Simulation summary

We ran PET-OMat-S (machine-learned potential) on Sn4HgSe5 (I4/m) and found that its Voigt–Reuss–Hill shear modulus is 15.20 GPa, its E_VRH is 40.97 GPa, its νH is 0.347, its aggregate compressional wave velocity VP is 3.157 km/s, its transverse sound velocity vt of the polycrystalline aggregate is 1.527 km/s and its Debye characteristic temperature from elastic data is 169.8 K.

We ran MACE-MPA-0 (machine-learned potential) on TiHf2O (#9) (on the lattice of Hf2ZrO) and found that its Voigt–Reuss–Hill shear modulus is 49.41 GPa, its E_VRH is 129.5 GPa, its νH is 0.310, its aggregate compressional wave velocity VP is 4.245 km/s, its transverse sound velocity vt of the polycrystalline aggregate is 2.227 km/s and its Debye characteristic temperature from elastic data is 285.4 K.

We ran EAM (force field) on NiPd2CoFe4 (#123) and found that its Voigt–Reuss–Hill shear modulus is 48.83 GPa, its E_VRH is 132.4 GPa, its C11 is 244.5 GPa, its C12 is 76.00 GPa, its C13 is 137.5 GPa and its C33 is 185.9 GPa.

When Rh2SrSiGe (#42) (Fmm2 order) is calculated with MACE-MPA-0 (machine-learned potential), the Voigt–Reuss–Hill shear modulus is 47.15 GPa, the E_VRH is 117.0 GPa, the highest Gamma-point phonon wavenumber of the calculated cell is 318.6 cm^-1, the configurational energy (I4mm ordering taken as zero) is -6.511 meV/atom, the νH is 0.240 and the aggregate compressional wave velocity VP is 4.476 km/s.

When In3Ti2Hf3 (#71) is calculated with MACE-MPA-0 (machine-learned potential), the Voigt–Reuss–Hill shear modulus is 46.22 GPa, the E_VRH is 121.3 GPa, the νH is 0.312, the aggregate compressional wave velocity VP is 4.159 km/s, the transverse sound velocity vt of the polycrystalline aggregate is 2.172 km/s and the Debye characteristic temperature from elastic data is 263.6 K.

We ran MACE-MPA-0 (machine-learned potential) on Bi2Eu3 (#167) (remark: doubtful: it relaxed to a cell whose proportions differ from the given one's by over 8%) and found that its Voigt–Reuss–Hill shear modulus is 5.30 GPa, its E_VRH is 14.94 GPa, its C11 is 31.45 GPa, its C12 is 27.27 GPa, its C13 is 23.56 GPa and its C33 is 38.30 GPa.

We ran PET-OMat-S (machine-learned potential) on NpP (Fm-3m) and found that its Voigt–Reuss–Hill shear modulus is 21.08 GPa, its E_VRH is 57.02 GPa, its C11 is 198.9 GPa, its C12 is -3.05 GPa, its C44 is 0.79 GPa and its νH is 0.352.

We ran SevenNet-l3i5 (machine-learned potential) on indium(III) antimonide (#194) (on the lattice of InAs) and found that its Voigt–Reuss–Hill shear modulus is 8.43 GPa, its E_VRH is 24.68 GPa, its C11 is 115.0 GPa, its C12 is 113.6 GPa, its C13 is 123.7 GPa and its C33 is 154.4 GPa. Experimentally, unstrained InSb (F-43m) has a shear modulus of 23 GPa (isotropic average). Experimentally, unstrained InSb (zincblende, F-43m) has a Young's modulus of 61.9 GPa (isotropic polycrystal average).

We ran MACE-MPA-0 (machine-learned potential) on Hf3CoNi2Si3 (P3m1) and found that its Voigt–Reuss–Hill shear modulus is 34.70 GPa, its E_VRH is 95.55 GPa, its C11 is 163.9 GPa, its C12 is 104.0 GPa, its C13 is 117.2 GPa and its C33 is 158.4 GPa.

When Pb4GeTe5 (#166) is calculated with r2SCAN, the Voigt–Reuss–Hill shear modulus is 28.79 GPa, the E_VRH is 70.81 GPa, the C11 is 79.47 GPa, the C12 is 17.92 GPa and the C13 is 32.53 GPa.

We ran MACE-MPA-0 (machine-learned potential) on Ga4BNP4 (#160) and found that its Voigt–Reuss–Hill shear modulus is 38.82 GPa, its E_VRH is 101.0 GPa, its C11 is 144.1 GPa, its C12 is 63.93 GPa, its C13 is 50.50 GPa and its C33 is 144.3 GPa.

We ran MACE-MPA-0 (machine-learned potential) on CuAg2PS4 (#121) and found that its Voigt–Reuss–Hill shear modulus is 16.15 GPa, its E_VRH is 44.18 GPa, its C11 is 68.93 GPa, its C12 is 43.71 GPa, its C13 is 49.64 GPa and its C33 is 84.35 GPa.